{"compound": "α-cristobalite SiO₂(101) surface with a single-silanol density of 4.9 nm⁻²", "system": "reaction O-AlMeCl* + OH → O-AlCl(OH)* + Me (ligand's substitution by a radical; following O-H* + AlMe2Cl → O-AlMeCl* + CH4; the grafted Al is bonded to one O and one OH of the surface), 1.63 nm² cell", "method": "r²SCAN+rVV10", "remark": "not checked against measurements; a barrierless path may exist; the saddle may be that of another motion", "transition-state energy (relative to the separated reactants) [eV]": -1.46, "reverse barrier (from the adsorbed products) [eV]": 0.68}
{"compound": "Ge(111) with one H on each top Ge atom", "system": "etch step (*Ge)GeBr3 + Br(g) → *Ge• + GeBr4(g) (Br• breaking the last Ge-Ge back bond; once the site has reacted with 2 HBr), 1.25 nm² cell", "method": "RPBE//r²SCAN+rVV10", "remark": "r2SCAN+rVV10 missed its lab check on barriers; a barrierless path may exist; its electronic state is in doubt; semilocal DFT tends to lower or remove radicals' barriers; without the halogen atom's spin-orbit coupling", "transition-state energy (relative to the separated reactants) [eV]": 0.28}
{"compound": "amorphous Zr2Al2O7", "system": "reaction Zr-O + NH3 → Zr-NH2 + H-O of one molecule with one Zr-O bond, at one 2.03 Å bond picked for a low transition state and for a low product, with the attacked Zr bonded to 7 O, and the leaving O to 1 Al and 2 Zr at angles of 104° and 129° to the bond", "method": "rev-vdW-DF2 on r²SCAN+rVV10 geometries", "remark": "barely checked against measurements; a learned potential made the glass; other bonds change too; probably about 0.2 eV too low, to judge by coupled cluster on molecules; the search is unsure in glasses with a metal; the attacked bond doesn't fully break", "transition-state energy (relative to the free gas and the empty glass) [eV]": 1.28}
{"compound": "amorphous WO₃ network", "system": "reaction W-O + H2O → W-OH + H-O of one molecule with one W-O bond, at one 1.76 Å bond picked for a low transition state, with the attacked W bonded to 5 O, and the leaving O to 2 W at an angle of 126° to the bond", "method": "r²SCAN on r²SCAN+rVV10 geometries", "remark": "barely checked against measurements; a learned potential made the glass; other bonds change too; its cells are open ones, with large voids; probably about 0.2 eV too low, to judge by coupled cluster on molecules; the search is unsure in glasses with a metal", "transition-state energy (relative to the free gas and the empty glass) [eV]": -0.25, "activation barrier (from the molecule's lowest state beside the bond) [eV]": 0.38}
{"compound": "amorphous Al₂SiO₅ network", "system": "reaction Al-O + NH3 → Al-NH2 + H-O of one molecule with one Al-O bond, at one 1.8 Å bond picked as typical, with the attacked Al bonded to 4 O, and the leaving O to 3 Al at angles of 123° and 127° to the bond", "method": "rev-vdW-DF2 on r²SCAN+rVV10 geometries", "remark": "barely checked against measurements; a learned potential made the glass; other bonds change too; probably about 0.2 eV too low, to judge by coupled cluster on molecules; the search is unsure in glasses with a metal; the attacked bond doesn't fully break", "transition-state energy (relative to the free gas and the empty glass) [eV]": 3.00}
{"compound": "amorphous GeSe network", "system": "reaction Ge-Ge + CH3OH → Ge-OCH3 + H-Ge of one molecule with one Ge-Ge bond, lowest found in a search over such bonds", "method": "r²SCAN on r²SCAN+rVV10 geometries", "remark": "barely checked against measurements; a learned potential made the glass; probably about 0.2 eV too low, to judge by coupled cluster on molecules; a higher saddle may lie on the way", "transition-state energy (relative to the free gas and the empty glass) [eV]": 1.62}
{"compound": "a-SiOCN containing 11 at.% H (Si₄₀O₄₀N₁₈C₁₀H₁₄ cell)", "system": "reaction Si-O + CH3OH → Si-OCH3 + H-O of one molecule with one Si-O bond, at one 1.63 Å bond picked for a low transition state, with the attacked Si bonded to 4 O, and the leaving O to 2 Si at an angle of 156° to the bond", "method": "r²SCAN on r²SCAN+rVV10 geometries", "remark": "barely checked against measurements; the glass is a bond-switching model; probably about 0.2 eV too low, to judge by coupled cluster on molecules", "transition-state energy (relative to the free gas and the empty glass) [eV]": 0.53, "activation barrier (from the molecule's lowest state beside the bond) [eV]": 0.98}
{"compound": "organosilica glass (SiCOH) with equimolar CH3 and Si (model composition Si₂₂C₂₂O₃₃H₆₆)", "system": "reaction Si-O + CH3OH → Si-OCH3 + H-O of one molecule with one Si-O bond, lowest found in a search over such bonds", "method": "PBE0-D3(BJ) on r²SCAN+rVV10 geometries", "remark": "barely checked against measurements; the glass is a bond-switching model; probably about 0.2 eV too low, to judge by coupled cluster on molecules", "transition-state energy (relative to the free gas and the empty glass) [eV]": 1.08}